| Crystal | Symmetry | System | Theory | Remark | Result |
|---|---|---|---|---|---|
| ordered Mg0.375Zn0.625O | Pm, no. 6 | - | DFT (r2SCAN) | - | hole conductivity effective mass (directional harmonic mean) 0.854 m₀ |
| Nb1 Zn5 Zr4 | P4/mmm, no. 123 | (110) surface plane, thickness t = 4.8 Å | optB88-vdW | doubtful: it includes the strain energy of another functional's geometry | specific surface energy 1.69 J/m² |
| ScInS3 | P21/m | sheet, 2 layers | DFT-LDA | - | hole conductivity effective mass (directional harmonic mean) 1.647 m₀ |
| cubic Rb3Bi | - | (110) surface plane, thickness t = 6.3 Å | HISS+SOC | doubtful: the gap is so narrow that the bands may be crossed or inverted | computed Eg (direct) 0.043 eV |